First-principles data

polar orthorhombic (Pca21) Hf0.5Zr0.5O2 with Gd on 6.25% of the cation sites and compensating vacancies on 1.56% of the O sites, clamped to the polar phase's (111) plane at +1% biaxial strain, in its own lowest orientation, one quasi-random Hf15Zr15Gd2O63 cell by r²SCAN+rVV10 => effective coordination number (ECN) of Gd 6.4, average bond length of Gd 2.303 Å, effective coordination number (ECN) of Hf 6.7, average bond length of Hf 2.137 Å, effective coordination number (ECN) of Zr 6.5, average bond length of Zr 2.147 Å
gadolinium-doped tetragonal ZrO2 (space group P42/nmc) with Gd on 6.25% of its cation sites and compensating vacancies on 1.56% of its O sites, ε_xx = ε_yy = -2% referred to the polar phase's (111) plane, this phase's own lowest-energy orientation, one SQS realization, Zr30Gd2O63 by r²SCAN+rVV10 => effective coordination number (ECN) of Gd 7.8, average bond length of Gd 2.337 Å, effective coordination number (ECN) of Zr 6.7, average bond length of Zr 2.150 Å, effective coordination number (ECN) of O 3.4, average bond length of O 2.159 Å
monoclinic (P21/c) Hf0.5Zr0.5O2 with Y on 3.12% and Gd on 3.12% of cation sites and compensating vacancies on 1.56% of O sites, unstressed, disorder represented by a single Hf15Zr15YGdO63 quasirandom cell by r²SCAN+rVV10 => effective coordination number (ECN) of Gd 6.7, average bond length of Gd 2.289 Å, effective coordination number (ECN) of O 3.4, average bond length of O 2.137 Å